Calculated properties

Ga₁₆Cu₁₆PbSe₁₆S₁₅ in P2, no. 3 was studied in r2SCANh, where its total magnetic moment per atom equals 0.00 μB/atom.

Within r2SCAN meta-GGA, sodium magnesium chloride (Na₄MgCl₆) in R-3c, no. 167 is found to have a total magnetic moment per atom of 0.00 μB/atom.

Within r2SCAN+U, copper magnesium nickel oxide (CuMg₈Ni₁₅O₂₄) in Cmm2, no. 35 (remark: the magnetic order is undecided) is found to have a total magnetic moment per atom of 0.02 μB/atom.

Lu2Y5Ni2 in C2/c was studied in r2SCAN+rVV10 (remark: the magnetic order is undecided), where its total magnetic moment per atom equals 0.17 μB/atom.

Within HSE06+D3, famatinite-type In₀.₂₅Ga₀.₇₅P is found to have a total magnetic moment per atom of 0.00 μB/atom.

intermetallic Ca₄LaPd₁₅ in P4/mmm, no. 123 was studied in r2SCAN meta-GGA, where its total magnetic moment per atom equals 0.00 μB/atom.

Within r2SCAN meta-GGA, intermetallic Nb₃Mo₃Tc in Pnma, no. 62 is found to have a total magnetic moment per atom of 0.00 μB/atom.

intermetallic K₃Cu₂Au₁₂ in Cmmm, no. 65 was studied in r2SCAN meta-GGA, where its total magnetic moment per atom equals 0.00 μB/atom.

Sc2Ti3O9 in R-3c was studied in HSE06 hybrid DFT, where its total magnetic moment per atom equals 0.00 μB/atom.

potassium copper silicide (KCu₂Si₂) in I4/mmm, no. 139 was studied in r2SCAN meta-GGA, where its total magnetic moment per atom equals 0.00 μB/atom.

Within r2SCAN meta-GGA, Li4Ba6Sr6Ag2Sc6Hf3O24Te6 in F222 is found to have a total magnetic moment per atom of 0.00 μB/atom.

Within r2SCAN+rVV10, Ac₃P₂S in Immm, no. 71 is found to have a total magnetic moment per atom of 0.00 μB/atom.

Within r2SCAN meta-GGA, intermetallic ScAg₅ in P-62m, no. 189 is found to have a total magnetic moment per atom of 0.00 μB/atom.

Ni10Co5O16 in R-3m was studied in r2SCANh (remark: the magnetic order is undecided), where its total magnetic moment per atom equals 0.16 μB/atom.

Within GGA-PBEsol, cadmium telluride (CdTe₂) in Pnnm, no. 58 is found to have a total magnetic moment per atom of 0.00 μB/atom.

Within r2SCAN+U, copper gallium iridium oxide (Cu₃Ga₂IrO₆) in C2/m, no. 12 is found to have a total magnetic moment per atom of 0.00 μB/atom.